Q: What does r²SCAN give for triclinic Bi4Y3InO12 [P1]?
A: The volume is 15.1 Å³/atom.

Task: estimate the HSE result for monoclinic RaPtBr5Cl [Cm].
Answer: mean distance from Cl to its nearest neighbour 2.335 Å and mean distance from Br to its nearest neighbour 2.473 Å

Q: What does r²SCAN give for a hexagonal Sc2SbTe(11-20) slab [P63/mmc] (4.1 Å thick)?
A: The work function is 4.26 eV.

Q: What does BLYP give for Pd6Ga8Al [R-3] (remark: doubtful: it includes the strain energy of another functional's geometry)?
A: The formation energy is -0.39 eV/atom.

Task: estimate the PBEsol+DMFT result for orthorhombic Ni5Al [Pmmn].
Answer: calculated band gap 0.00 eV

Task: estimate the r²SCAN result for the neutral V_Hf defect in trigonal Sc2HfN3 [P-3m1] (24-atom supercell) (remark: doubtful: the average over energy may be far from the value at the Fermi level itself, and can even change the other way).
Answer: density of states within about 0.4 eV of the Fermi level 0.061 states/eV per atom

Q: What does vdW-DF give for the neutral O_i defect in orthorhombic ordered In0.5Ga0.5As0.5Sb0.5 [P2221] (vs. pure elements, 32 atoms/cell) (remark: doubtful: it includes the strain energy of another functional's geometry)?
A: The formation energy is -0.70 eV.

Q: What does GGA-PBEsol give for the Ru_Rh defect in A15 Cr3Rh (1-in-8 replacement)?
A: The density of states within about 0.4 eV of the Fermi level is 1.398 states/eV per atom.

Q: What does DFT-LDA give for orthorhombic HfGe [Cmcm] (remark: doubtful: it includes the strain energy of another functional's geometry)?
A: The formation energy is -0.72 eV/atom.

Task: estimate the TASK result for a sheet of monoclinic TeS2 [C2] (N = 4 layers).
Answer: electron affinity 3.39 eV

Task: estimate the GGA-PBEsol result for the neutral V_S defect (site 2 of 2) in rhombohedral Zn7S2Te5 [R3m] (vs. pure elements, 42 atoms/cell) (remark: doubtful: it relaxed to a cell whose proportions differ from the given one's by over 8%).
Answer: formation energy 3.32 eV

Task: estimate the HSE result for monoclinic VHf2Se2S4 [C2/m].
Answer: largest spin moment on one atom 1.099 μB